DFT results

- Sr2Rh4NiSb3 (space group P-4m2), neutral Sr vacancy, 30-atom cell: r²SCAN (remark: doubtful) total magnetization of the cell 2.724 Bohr magnetons
- potassium cyanide (space group Pmmn, #59), S on the N site (S_{N}), 1-in-8 replacement: r²SCAN total magnetization of the cell 1 Bohr magnetons, maximum atom-resolved spin moment 0.357 Bohr magnetons
- delafossite silver aluminium oxide (space group R3̄m, #166), Cu on the Al site (Cu_{Al}), 1-in-7 replacement: r²SCAN total magnetization of the cell 2 Bohr magnetons, maximum atom-resolved spin moment 0.913 Bohr magnetons
- Mg₃CdSn₂O₈ (space group Imm2, #44), neutral antisite Cd on the Sn sublattice (Cd_{Sn}), calculated in a cell of 28 atoms: r²SCAN+D3(BJ)-ATM total magnetization of the cell 2 Bohr magnetons, maximum atom-resolved spin moment 0.359 Bohr magnetons